Simulation summary

At the optB88-vdW//r²SCAN+rVV10 level, a full inhibitor layer of butanal (bound by butanal → C4H7O* + ½ H2) on Mo (110), bare (1.54 nm² cell, 5.9 molecules per nm²) (remark: r2SCAN+rVV10 missed its lab check on layers' densities and losses) shows a mean per-molecule reaction energy (ΔE) of -1.51 eV and a reaction energy for re-adsorption of the most weakly bound molecule of -0.64 eV.
According to ωB97M-V//r²SCAN+rVV10, the reaction O-[C3H9Si]* + Hf(NMe2)4 → O-Hf(NMe2)3* + [C3H9Si]NMe2 (Hf(NMe2)4 = tetrakis(dimethylamido)hafnium) at a full inhibitor layer of (dimethylamino)trimethylsilane (bound by SiMe3(NMe2) + H* → SiC3H9* + C2H7N; 2.5 per nm²), less one molecule per cell, on amorphous HfO2 with 6.7 OH per nm² (1.19 nm² cell) (remark: not checked against measurements; one patch of a glass that a learned potential made; other bonds change too) has a ΔE_r for forming the adsorbed products from the non-interacting reactants of -1.83 eV and a reaction energy between isolated reactants and isolated products of -0.65 eV.